Calculations on a free-standing 2D crystal of CuTe2Cl (+3.6% biaxial strain in its plane) with WC yield an ionization energy of 5.23 eV. With rev-vdW-DF2, we obtain for a free-standing 2D crystal of ordered Hf0.75Ti0.25Se2 (+1% uniaxial strain in its plane, at right angles to a shortest lattice vector) an ionization energy of 5.58 eV. With DFT-r2SCAN, we obtain for a free-standing 2D crystal of ordered TiS1.5Se0.5 an ionization energy of 5.72 eV. With WC, we obtain for a free-standing 2D crystal of GeBi2S2Te2 (+0.8% uniaxial strain in its plane, at right angles to a shortest lattice vector) (remark: doubtful) an ionization energy of 5.46 eV. Calculations on a free-standing 2D crystal of gallium monoselenide (+0.75% biaxial strain in its plane) with DFT-PBEsol yield an ionization energy of 5.81 eV. With DFT-HSE06, we obtain for a free-standing 2D crystal of diantimony trisulfide (+2% uniaxial strain in its plane, at right angles to a shortest lattice vector, other dimensions held) an ionization energy of 5.76 eV. Calculations on a sheet of HfSSe (+0.75% biaxial strain in its plane) with rSCAN (remark: doubtful) yield an ionization energy of 6.25 eV. With HSE06@PBE, we obtain for a free-standing 2D crystal of WPCl (remark: doubtful: the step to a band edge, which was taken from another method's bands, may not hold here) an ionization energy of 6.73 eV. Calculations on a free-standing 2D crystal of molybdenum(IV) selenide with DFT-HSE06 yield an ionization energy of 5.73 eV. With HSE06@PBE, we obtain for a free-standing 2D crystal of cadmium diiodide (+2% biaxial strain in its plane) an ionization energy of 6.99 eV. With HSE06@PBE, we obtain for a free-standing 2D crystal of ordered W0.5Mo0.5Te2 (+1.2% biaxial strain in its plane) an ionization energy of 4.94 eV. Calculations on a free-standing 2D crystal of indium(II) sulfide with HSE06@PBE yield an ionization energy of 6.19 eV. With DFT-PBEsol, we obtain for a sheet of WS2 (+1% biaxial strain in its plane) an ionization energy of 5.59 eV. Calculations on a free-standing 2D crystal of zinc gallium sulfide with DFT-HSE06 yield an ionization energy of 5.85 eV. With RPBE, we obtain for a free-standing 2D crystal of tin(II) oxide an ionization energy of 5.16 eV. Calculations on a sheet of Sb2Te3 with DFT (LDA) yield an ionization energy of 5.11 eV.